DFT results

Ga2CdZn2GeO8 [Cm], -1.5% strain along the [010] axis, no transverse cell relaxation by WC (remark: doubtful) -> hole mass (harmonic mean over directions) 2.279 m_e
Mg4SnGeSi2O12 [P1], +1% biaxial strain in the (100) plane by DFT (PBEsol) (remark: doubtful) -> hole mass (harmonic mean over directions) 4.059 m_e
ordered Hf0.25Zr0.75O2 [P-4m2], (001) plane strained biaxially by +0.8% by DFT (PBE) (remark: doubtful) -> hole mass (harmonic mean over directions) 1.478 m_e
marcasite FeS2 [Pnnm], -1.5% biaxial strain in the (001) plane by DFT-LDA (remark: doubtful) -> hole mass (harmonic mean over directions) 0.754 m_e